At the a learned potential, quasi-harmonic to first order, on a structure that the potential relaxed and DFT didn't level, wurtzite CdTe (P6₃mc, #186) shows a thermal expansion coefficient along the c axis at 300 K from a machine-learned potential of 4.8 ×10⁻⁶ K⁻¹. When CdTe (zincblende, F-43m) is measured, the linear thermal expansion coefficient is 5.1 10⁻⁶/K (300 K).